{"formula": "MgO", "sg": "Fm-3m, cubic", "case": "point defect Hg_Mg, charge +2, spin 1, about Oh symmetry, nucleus: O with 5 Mg at 2.13 to 2.16 Å and 1 Hg at 2.15 Å, 2.15 Å from the atom with the most spin, mean of 6 alike", "xc": "DFT-HSE06", "net p spin on the atom (in its PAW sphere) [electrons]": 0.216}
{"formula": "wurtzite AlN", "sg": "P6_3mc, hexagonal", "case": "nearest-neighbor Y_Al–Zn_Al pair, charge 0, spin 1/2, about Cs symmetry, nucleus: N with 4 Al at 1.89 to 1.90 Å, 2.99 Å from the atom with the most spin, mean of 2 alike", "xc": "DFT-HSE06", "net p spin on the atom (in its PAW sphere) [electrons]": 0.015}
{"formula": "beta-Ga2O3", "case": "nearest-neighbor N_O–Ga_i pair, charge +1, spin 1/2, on the O site with 3 Ga at a mean 1.87 Å, about Cs symmetry, nucleus: O with 3 Ga at 1.83 to 1.85 Å, 1.85 Å from the atom with the most spin", "xc": "DFT-HSE06", "remark": "this charge is never the stable one", "net p spin on the atom (in its PAW sphere) [electrons]": 0.041}
{"formula": "m-ZrO2", "case": "nearest-neighbor C_O–Si_Zr pair, charge +1, spin 1/2, on the O site with 4 Zr at a mean 2.21 Å, about C1 symmetry, nucleus: O with 1 C at 1.43 Å and 3 Zr at 2.14 to 2.41 Å, 1.43 Å from the atom with the most spin", "xc": "DFT-HSE06", "remark": "this charge is never the stable one", "net p spin on the atom (in its PAW sphere) [electrons]": 0.081}
{"formula": "m-HfO2", "case": "nearest-neighbor Mg_Hf–Nb_Hf pair, charge 0, spin 1/2, about C1 symmetry, nucleus: O with 2 Hf at 2.00 to 2.01 Å and 1 Mg at 2.11 Å, 2.72 Å from the atom with the most spin", "xc": "DFT-HSE06", "remark": "this charge is never the stable one", "net p spin on the atom (in its PAW sphere) [electrons]": 0.033}
{"formula": "quartz (SiO2)", "sg": "P3_221, trigonal", "case": "nearest-neighbor Ga_Si–S_O pair, charge +2, spin 1/2, about C1 symmetry, nucleus: O with 1 S at 1.58 Å and 1 Si at 1.74 Å, 1.58 Å from the atom with the most spin", "xc": "DFT-HSE06", "net p spin on the atom (in its PAW sphere) [electrons]": 0.143}
{"formula": "α-Al2O3", "sg": "R-3c, rhombohedral", "case": "nearest-neighbor Ca_Al–Cl_O pair, charge +2, spin 1, about C1 symmetry, nucleus: O with 3 Al at 1.88 to 1.95 Å, 1 O at 2.13 Å and 1 Ca at 2.18 Å, 5.85 Å from the atom with the most spin", "xc": "DFT-HSE06", "net p spin on the atom (in its PAW sphere) [electrons]": 0.383}
{"formula": "antiferrodistortive TiSrO3", "case": "point defect Mn_Ti, charge -1, spin 2, about C1 symmetry, nucleus: O with 1 Ti at 1.93 Å, 1 Mn at 1.95 Å and 4 Sr at 2.62 to 2.87 Å, 1.95 Å from the atom with the most spin", "xc": "DFT-HSE06", "remark": "some of the distortion may be the host's own", "net p spin on the atom (in its PAW sphere) [electrons]": 0.005}
{"formula": "BN", "sg": "F-43m", "case": "N on B's site, charge +1, spin 1/2, about C3v symmetry, nucleus: N with 4 B at 1.55 to 1.57 Å, 2.4 Å from the atom with the most spin, mean of 3 alike", "xc": "DFT-HSE06", "net p spin on the atom (in its PAW sphere) [electrons]": 0.015}
{"formula": "rutile (TiO2)", "case": "nearest-neighbor Al_Ti–Mg_Ti pair, charge 0, spin 1/2, about C1 symmetry, nucleus: O with 3 Ti at 1.92 to 2.03 Å, 2.98 Å from the atom with the most spin", "xc": "DFT-HSE06", "remark": "a lower, rearranged state exists", "net p spin on the atom (in its PAW sphere) [electrons]": 0.024}
{"formula": "ZrHfO4", "sg": "Pc, monoclinic", "case": "nearest-neighbor La_Zr–Si_Hf pair, polar orthorhombic phase, Hf and Zr in alternate (001) planes, charge 0, spin 1/2, about C1 symmetry, nucleus: O with 1 Si at 1.70 Å, 2 Zr at 2.27 to 2.41 Å and 1 Hf at 2.71 Å, 2.59 Å from the atom with the most spin", "xc": "DFT-HSE06", "remark": "a lower, rearranged state exists", "net p spin on the atom (in its PAW sphere) [electrons]": 0.017}
{"formula": "HfSiO4", "sg": "I41/amd", "case": "La on Hf's site next to a vacancy of O, charge 0, spin 1/2, about Cs symmetry, nucleus: O with 1 Si at 1.61 Å and 2 Hf at 2.21 to 2.25 Å, 1.61 Å from the atom with the most spin", "xc": "DFT-HSE06", "remark": "this charge is never the stable one", "net p spin on the atom (in its PAW sphere) [electrons]": 0.063}
{"formula": "cassiterite (SnO2)", "case": "nearest-neighbor In_Sn–H_i pair, charge +1, spin 1/2, about C1 symmetry, nucleus: O with 2 Sn at 2.17 to 2.18 Å and 1 In at 2.30 Å, with the most spin", "xc": "DFT-HSE06", "net p spin on the atom (in its PAW sphere) [electrons]": 0.715}
{"formula": "hexagonal La2O3", "case": "point defect Zn_La, charge +2, spin 3/2, about C3v symmetry, nucleus: O with 1 Zn at 2.00 Å and 3 La at 2.43 to 2.61 Å, 3.13 Å from the atom with the most spin, mean of 3 alike", "xc": "DFT-HSE06", "remark": "a lower, rearranged state exists; the ground state is unsure", "net p spin on the atom (in its PAW sphere) [electrons]": 0.053}
{"formula": "tetragonal GeO2", "case": "point defect Hg_Ge, charge 0, spin 1, about D2h symmetry, nucleus: O with 2 Ge at 1.84 Å and 1 Hg at 2.06 Å, 2.06 Å from the atom with the most spin, mean of 2 alike", "xc": "DFT-HSE06", "net p spin on the atom (in its PAW sphere) [electrons]": 0.168}
{"formula": "wurtzite GaN", "sg": "P63mc", "case": "Ag on Ga's site, charge +1, spin 3/2, about C3v symmetry, nucleus: N with 3 Ga at 1.95 to 1.96 Å and 1 Ag at 2.14 Å, 2.14 Å from the atom with the most spin, mean of 4 alike", "xc": "DFT-HSE06", "net p spin on the atom (in its PAW sphere) [electrons]": 0.353}
{"formula": "wurtzite ZnO", "sg": "P63mc", "case": "S on O's site next to a vacancy of Zn, charge +1, spin 1/2, about C1 symmetry, nucleus: O with 3 Zn at 1.94 to 1.96 Å, 2.44 Å from the atom with the most spin", "xc": "DFT-HSE06", "net p spin on the atom (in its PAW sphere) [electrons]": 0.243}
{"formula": "cubic Y2O3", "case": "point defect Si_Y, charge +2, spin 1/2, on the Y site with 6 O at a mean 2.28 Å, about C1 symmetry, nucleus: O with 3 Y at 2.23 to 2.34 Å, with the most spin", "xc": "DFT-HSE06", "net p spin on the atom (in its PAW sphere) [electrons]": 0.663}
{"formula": "beta-Si3N4", "sg": "P63/m", "case": "Re on Si's site, charge 0, spin 1/2, about Cs symmetry, nucleus: N with 2 Si at 1.70 to 1.72 Å and 1 Re at 1.89 Å, 1.89 Å from the atom with the most spin", "xc": "DFT-HSE06", "net p spin on the atom (in its PAW sphere) [electrons]": -0.010}